DFT results

Calculations on In₄GaP₄Sb [Imm2] (at p = 6 GPa) with PET-MAD-S 1.6 (machine-learned potential) yield a lowest optical phonon at the zone centre (negative if imaginary) of 26.56 cm⁻¹. Calculations on BaAuGe₃ [I4mm] with HSE12 yield a lowest optical phonon at the zone centre (negative if imaginary) of 80.41 cm⁻¹. With PET-OMat-S (machine-learned potential), we obtain for Ta₂Ti₂CN [Imm2] a lowest optical phonon at the zone centre (negative if imaginary) of 118.1 cm⁻¹. Calculations on In3AlAs2Sb2 [Pmm2] (+2% uniaxial strain along [010]) with GAM yield a lowest optical phonon at the zone centre (negative if imaginary) of 41.69 cm⁻¹. With DFT (r2SCAN), we obtain for Sr₂N₂Cl [C2/c] (at the lattice parameters of Ba₂N₂Cl) a lowest optical phonon at the zone centre (negative if imaginary) of 10.51 cm⁻¹. Calculations on Pd2NiGa [P4/mmm] with DFT (PBEsol) yield a lowest optical phonon at the zone centre (negative if imaginary) of 107.6 cm⁻¹. Calculations on RbIF₆ [R3̄m] with PET-MAD-S 1.6 (machine-learned potential) yield a lowest optical phonon at the zone centre (negative if imaginary) of -46.67 cm⁻¹. With DFT (PBEsol), we obtain for CaCuO₂ [P4/mmm] (ε_biax = +2% in the (100) plane) a lowest optical phonon at the zone centre (negative if imaginary) of 60.92 cm⁻¹.